At the r²SCAN+D4 level, the (0001) surface plane of AlSiTe3 [P-31m] shows a surface energy γ of 0.11 J m-2. According to r²SCAN+rVV10, the (10-1) surface plane of B2SO6 [P21/c] has a surface energy γ of 0.41 J m-2. At the r²SCAN+U+rVV10 level, the (001) surface plane of Cu2O [Ima2] shows a surface energy γ of 0.94 J m-2. At the r²SCAN+rVV10 level, the (101) surface plane of Ca4GeTe2 [I-42d] shows a surface energy γ of 0.75 J m-2. At the r2SCAN level, the (010) surface plane of Cu12Sb3AsS16 [Amm2] shows a surface energy γ of 0.30 J m-2. At the r2SCAN level, the (0001) surface plane of Ti3Au4C2 [R-3m] shows a surface energy γ of 0.81 J m-2. At the r²SCAN+rVV10 level, the (1-11) surface plane of PtSbI [P-1] shows a surface energy γ of 0.39 J m-2. According to r²SCAN+rVV10, the (10-11) surface of Ga2GeSiTe2 [R3m] has a surface energy γ of 0.69 J m-2. At the r2SCAN level, the (131) surface plane of TaW2CoB3 [Cmcm] shows a surface energy γ of 3.48 J m-2. According to r2SCAN, the (10-11) surface of CsTe2O6 [R-3m] (remark: may be polar) has a surface energy γ of 0.97 J m-2. At the r²SCAN+D4 level, the (20-1) surface plane of As2Se2S [C2/m] shows a surface energy γ of 0.28 J m-2. According to r²SCAN+U+rVV10, the (110) surface of Li3VO4 [Pmn21] has a surface energy γ of 0.65 J m-2. At the r2SCAN level, the (10-12) surface of CaLaCu4 [P6/mmm] shows a surface energy γ of 0.89 J m-2. At the r2SCAN level, the (221) surface plane of CsCl-type ScRh shows a surface energy γ of 2.01 J m-2. At the r2SCAN level, the (01-13) surface plane of CuScHf2N4 [P-3m1] shows a surface energy γ of 1.58 J m-2. According to r2SCAN, the (10-10) surface plane of AlIrO3 [P63/mmc] has a surface energy γ of 2.26 J m-2. At the r2SCAN level, the (510) surface plane of Sn5O6 [C2/c] shows a surface energy γ of 0.48 J m-2. According to r2SCAN, the (010) surface of YWO4 [P2/c] has a surface energy γ of 0.92 J m-2. At the r2SCAN level, the (100) surface of Y4Sb3O [I-42d] shows a surface energy γ of 0.71 J m-2. At the r2SCAN level, the (110) surface plane of Pt2CuB [Immm] shows a surface energy γ of 1.48 J m-2. According to r2SCAN, the (011) surface plane of LiAl2TaW2N6 [Cmcm] has a surface energy γ of 2.89 J m-2. At the r2SCAN level, the (0001) surface of Zr3HgC2Sb2 [R-3m] shows a surface energy γ of 0.09 J m-2. According to r2SCAN, the (210) surface plane of Ta3Re3N [Fd-3m] has a surface energy γ of 3.01 J m-2. At the r2SCAN level, the (100) surface plane of CuHg2Ga [I4/mcm] shows a surface energy γ of 0.41 J m-2. According to r2SCAN, the (321) surface plane of Sc4Ru3Ga [Im-3m] has a surface energy γ of 1.89 J m-2. According to r2SCAN, the (021) surface plane of ordered OsGe0.5Si0.5 [P21] (remark: may be polar) has a surface energy γ of 2.08 J m-2. According to r2SCAN, the (110) surface plane of Ti2FeCo3Sn2 [Pn-3m] has a surface energy γ of 1.89 J m-2. At the r²SCAN+U level, the (010) surface plane of RhVO4 [Cmcm] shows a surface energy γ of 1.26 J m-2. According to PBEsol, the (201) surface of ZnTa2O6 [C2] has a surface energy γ of 0.68 J m-2. At the r2SCAN level, the (10-12) surface plane of Hf2BN [P-6m2] shows a surface energy γ of 2.50 J m-2. At the r²SCAN+rVV10 level, the (101) surface plane of BaW3ReN5 [P4mm] shows a surface energy γ of 1.78 J m-2. At the r2SCAN level, the (100) surface plane of Mn7Ni8Al5 [P4/mmm] shows a surface energy γ of 1.68 J m-2.